Computed values

At the r2SCAN molecular dynamics level, the recoil ejection of Si(OH) from the surface of amorphous SiO2 with 1.4 free OH per nm² (kick along the outward normal to the group Si(OH) as a whole, which has 3 Si-O bonds to the surface and whose Si lies 1.05 Å below the highest atom, 1.45 nm² cell at 0 K) (remark: not checked against measurements; a learned potential made the glass) shows an estimated outward kinetic energy Ek retained by SiO2(OH) after ejection by a recoil of 20.29 eV of 0.66 eV and an estimated outward kinetic energy Ek retained by SiO2(OH) after ejection by a recoil of 21.41 eV of 1.20 eV.